First-principles data

optB88-vdW gives the (11-20) face of rhombohedral Al4GaAs4Sb (R3m, no. 160) (film 6.2 angstroms in thickness) (remark: doubtful: it includes the strain energy of another functional's geometry) a surface energy of 0.82 J/m2.
r2SCAN meta-GGA predicts that the (010) face of orthorhombic ZnMgO2 (Pmc21, no. 26) (film 5.6 angstroms in thickness) (remark: doubtful: it includes the strain energy of another functional's geometry) has a surface energy of 1.35 J/m2.
DFT (PBE) predicts that the (11-20) face of rhombohedral Ga3B2As4Sb (R3m, no. 160) (film 7.7 angstroms in thickness) has a surface energy of 0.22 J/m2.
PET-MAD-S 1.6 (machine-learned potential) gives the (11-20) face of trigonal Cd3SSe2 (P-3m1, no. 164) (film 3.9 angstroms in thickness) a surface energy of 0.43 J/m2.
DFT (PBEsol) predicts that the (101) face of tetragonal IrZr2 (I4/mcm, no. 140) (film 8.5 angstroms in thickness) has a surface energy of 1.98 J/m2.
DFT (PBEsol) predicts that the (10-10) face of wurtzite AlN (P63mc, no. 186) (film 10.8 angstroms in thickness) (remark: doubtful: it includes the strain energy of another functional's geometry) has a surface energy of 2.29 J/m2.
PET-MAD-S 1.6 (machine-learned potential) gives the (100) face of monoclinic Ti2GeSi3 (C2, no. 5) (film 8.5 angstroms in thickness) a surface energy of 1.76 J/m2.
PBE+U gives the (0001) surface of ilmenite-type ZnTiO3 (R-3) (9.2 Å film) (remark: doubtful: it includes the strain energy of another functional's geometry) a surface energy of 0.76 J/m2.
PBE+D3(BJ) gives the (010) surface of GeSnO4 (Cmmm) (9.8 Å film) (remark: doubtful: it includes the strain energy of another functional's geometry) a surface energy of 1.43 J/m2.
PET-OMAD-S+D3(BJ) (machine-learned potential) predicts that the (100) face of tetragonal AlGa2Sb3 (I-4m2, no. 119) (film 4.4 angstroms in thickness) has a surface energy of 0.72 J/m2.
PET-OMat-S (machine-learned potential) predicts that the (110) face of orthorhombic NiCoGeSi (Pmm2, no. 25) (film 4.4 angstroms in thickness) (remark: doubtful) has a surface energy of 0.94 J/m2.
r2SCAN meta-GGA gives the (010) face of monoclinic Ga2InAl2P3As2 (Cm, no. 8) (film 6.0 angstroms in thickness) (remark: doubtful: it includes the strain energy of another functional's geometry) a surface energy of 0.87 J/m2.
DFT (PBEsol) gives the (110) face of tetragonal Al2AgCo (P4/mmm, no. 123) (film 6.1 angstroms in thickness) a surface energy of 1.66 J/m2.
MACE-MPA-0 (machine-learned potential) gives the (001) face of cubic ScN (film 9.0 angstroms in thickness) a surface energy of 1.41 J/m2.
MACE-MPA-0 (machine-learned potential) gives the (11-20) face of trigonal MoW2Nb3 (P3m1, no. 156) (film 4.6 angstroms in thickness) a surface energy of 2.43 J/m2.
PET-OMAD-S (machine-learned potential) gives the (110) face of double perovskite OsLiBa2O6 (film 11.4 angstroms in thickness) a surface energy of 0.66 J/m2.
WC gives the (110) face of orthorhombic CuPt3 (Pmmm, no. 47) (film 9.0 angstroms in thickness) (remark: doubtful: it includes the strain energy of another functional's geometry) a surface energy of 1.97 J/m2.
PET-OMat-S (machine-learned potential) gives the (11-20) face of trigonal PbSi3C4 (P3m1, no. 156) (film 4.8 angstroms in thickness) a surface energy of 1.61 J/m2.
In experiments on In (I4/mmm), the mean surface energy is 0.63 J/m² (generally measured just below melting point). DFT (PBEsol) gives the (001) surface of In (I4/mmm) (9.1 Å film) (remark: doubtful: it includes the strain energy of another functional's geometry) a surface energy of 0.56 J/m2.
r2SCAN meta-GGA gives the (111) face of vacancy-ordered double perovskite SnCs2Cl6 (film 11.9 angstroms in thickness) a surface energy of 0.08 J/m2.
SevenNet-l3i5 (machine-learned potential) gives the (010) surface of HfZrO4 (Pc) (5.0 Å film) a surface energy of 1.44 J/m2.
EAM (force field) predicts that the (001) surface of W3Mo2 (C2/m) (10.0 Å film) has a surface energy of 2.55 J/m2.
MACE-MPA-0 (machine-learned potential) gives the (11-20) face of rhombohedral Cd5S4Te (R3m, no. 160) (film 8.4 angstroms in thickness) a surface energy of 0.22 J/m2.
DFT (PBE) gives the (001) face of B20-type MnGe (film 4.8 angstroms in thickness) a surface energy of 1.21 J/m2.